According to r2SCAN+rVV10, a (100)-oriented AlMn2Si surface [I4/mmm] (film thickness 7.5 Å) has an E_vac − E_F of 4.5 eV.